Task: estimate the GGA-PBEsol result for Cu substituting for Si in HfNi2Si2 in I4/mmm (1 in 10).
Answer: ΔE_sub 1.9 eV

Q: What does WC give for S substituting for P (site 4 of 6) in Ga7P6As in Cm (1 in 12) (remark: doubtful: it includes the strain energy of another functional's geometry)?
A: The ΔE_sub is 0.4 eV.

Q: What does r²SCAN give for the point defect Pd_Co (site 2 of 4) in Zr3Co8In in P3m1, #156 (1 in 24)?
A: The ΔE_sub is -0.5 eV.

Task: estimate the GGA-PBEsol result for the point defect Mg_In (next to 2 P and 2 Sb) in In2Ga3P2Sb3 in Cm, #8 (1 in 6) (remark: doubtful).
Answer: ΔE_sub -0.4 eV

Task: estimate the LDA result for the point defect Sc_Ca in Li2CaMgCl6 in R3, #146 (1 in 4) (remark: doubtful: it includes the strain energy of another functional's geometry).
Answer: ΔE_sub 2.1 eV

Task: estimate the BEEF-vdW result for the point defect F_O in LiH2OCl in Pmma, #51 (1 in 8) (remark: doubtful: it includes the strain energy of another functional's geometry).
Answer: ΔE_sub 4.2 eV

Q: What does LDA give for the point defect Mo_Mg in magnesium aluminium oxide spinel (1 in 8) (remark: doubtful: it includes the strain energy of another functional's geometry)?
A: The ΔE_sub is 8.5 eV.

Task: estimate the r2SCAN+D3(BJ) result for P substituting for Se (site 2 of 4) in In5Ga3Te4Se4 in P3m1 (1 in 12).
Answer: ΔE_sub 1.4 eV

Q: What does HSE06 give for the point defect Sb_P (site 1 of 6) in In4Ga3P6As in R3m, #160 (1 in 18) (remark: doubtful: it includes the strain energy of another functional's geometry)?
A: The ΔE_sub is 0.3 eV.

Q: What does MACE-MPA-0 (machine-learned potential) give for vanadium at the Cr position (6-fold site) in Nb3Cr3C in Fd-3m, #227 (1 in 12)?
A: The ΔE_sub is 0.0 eV.

Task: estimate the HSE06 result for Y substituting for V in Ba3V2O8 in R-3m (1 in 4).
Answer: ΔE_sub 4.2 eV

Q: What does HSE06 give for the point defect Ga_Ge (site 2 of 7) in Sn3Ge7Si6 in Cm, #8 (1 in 14) (remark: doubtful)?
A: The ΔE_sub is 0.2 eV.

Q: What does r²SCAN give for the point defect Mo_W in Co2WSi2 in I4/mmm, #139 (1 in 5)?
A: The ΔE_sub is -0.7 eV.

Q: What does SevenNet-l3i5 (machine-learned potential) give for the point defect Sn_Bi (site 1 of 2) in Ni2InBi in P-6m2, #187 (1 in 9)?
A: The ΔE_sub is -0.8 eV.

Task: estimate the PET-OMat-S (machine-learned potential) result for Mn substituting for Ge in orthorhombic MgGeN2 in Pna21 (1 in 8).
Answer: ΔE_sub 1.2 eV

Task: estimate the r²SCAN result for the point defect Br_Cl in a sheet of CdClI (1 in 12).
Answer: ΔE_sub 0.3 eV